crystal & case & functional & remark & DOS at the Fermi level in cation layer 13 [per eV per cation] & DOS at the Fermi level in cation layer 14 [per eV per cation] & DOS at the Fermi level in cation layer 15 [per eV per cation] & DOS at the Fermi level in cation layer 16 [per eV per cation] & DOS at the Fermi level in cation layer 17 [per eV per cation] \\
\hline
Ag(001) top electrode / P4mm PbTiO$_{3}$(001) / SrO-terminated SrRuO$_{3}$(001) bottom electrode stack under short-circuit conditions & 17 cation planes thick, ending in TiO2, cubic perovskite SrRuO3 and fcc Ag strained to fit the film, abrupt single-domain model, polarized away from the top interface, reached by spontaneous reversal from the opposite polarity, planes counted from the interface that the polarization points away from & r²SCAN+rVV10 & not checked against measurements; the top electrode is strained by up to 5.0% & 0.054 & 0.0023 & 0.29 & 0.0044 & 0.26 \\